Calculated properties

Formula; Symmetry; System; Functional; Remark; Result
Ruddlesden–Popper NaPrTiO4; -; -; DFT-HSE06; -; calculated band gap 0.00 eV
corundum-type Ga2O3; -; substitutional Hf on the Ga site (HfGa), dopant: Hf, 25%; DFT-r2SCAN; doubtful: the moment doesn't fit the electron count, so bands are partly filled on this k-mesh; "net spin moment of the cell 0.861 μB; largest spin moment on one atom 0.189 μB"
tetragonal Sc5PSe4; I4/m; -; DFT-HSE06; -; density of states within about 0.4 eV of the Fermi level 0.323 states/eV per atom
orthorhombic Ca5Ir3S4O8; Amm2; -; vdW-DF-cx; doubtful; largest spin moment on one atom 0.181 μB